We ran transition-state theory on optB88-vdW//r²SCAN+rVV10 on the reaction [C5H9O2]* + MoO2Cl2 → Cl* + [C5H9O2]MoO2Cl at a full inhibitor layer of pivalic acid (bound by tBuCOOH + OH* → C5H9O2* + H2O; 2.8 per nm²) on amorphous SiO2 with 4.1 OH per nm² (1.45 nm² cell, gas at 10 Pa) (remark: not checked against measurements; one patch of a glass that a learned potential made; the slab has a lower form; with estimated vibrations) and found that its log10 of the surface reaction rate constant relative to the adsorbed state, k in s⁻¹, T = 400 °C is -0.7. When the reaction [C5HF6O2]* + MoO2Cl2 → Cl* + [C5HF6O2]MoO2Cl at a full inhibitor layer of hexafluoroacetylacetone (enol) (bound by Hhfac + NH2* → C5HO2F6* + NH3; 1.7 per nm²) on a-Si3N4 surface bearing 4.3 NH2 groups and 4.3 NH groups per nm² (10 Pa gas pressure, 1.16 nm² cell) is calculated with transition-state theory on rev-vdW-DF2//r²SCAN+rVV10 (remark: not checked against measurements; its edge-sharing tetrahedra may be unusually reactive; one patch of a glass that a learned potential made; the slab has a lower form; with estimated vibrations), the log10 of the surface reaction rate constant relative to the adsorbed state, k in s⁻¹, T = 400 °C is -0.9. We ran transition-state theory on HSE06-D3(BJ)//r²SCAN+rVV10 on the reaction C3H9Si* + H2O → C3H10OSi + H* at a full inhibitor layer of (dimethylamino)trimethylsilane (bound by SiMe3(NMe2) + H* → SiC3H9* + C2H7N; 2.5 per nm²) on amorphous HfO2 with 6.7 OH per nm² (1.19 nm² cell, gas at 10 Pa) (remark: r2SCAN+rVV10 missed its lab check on layers' densities and losses; a higher saddle may lie on the way; one patch of a glass that a learned potential made; with estimated vibrations) and found that its log10 of the surface reaction rate constant relative to the adsorbed state, k in s⁻¹, T = 250 °C is -3.8. When the reaction [CHO2]* + MoO2Cl2 → Cl* + [CHO2]MoO2Cl* at a full inhibitor layer of HCOOH (bound by HCOOH + OH* → CHO2* + H2O; 4.5 per nm²), less one molecule per cell, on OH-terminated amorphous Al2O3 (7.2 OH nm⁻²) (10 Pa gas pressure, 1.11 nm² cell) is calculated with transition-state theory on ωB97M-V//r²SCAN+rVV10 (remark: not checked against measurements; one patch of a glass that a learned potential made; other bonds change too; the slab has a lower form; with estimated vibrations), the log10 of the surface reaction rate constant relative to the adsorbed state, k in s⁻¹, T = 400 °C is 6.6.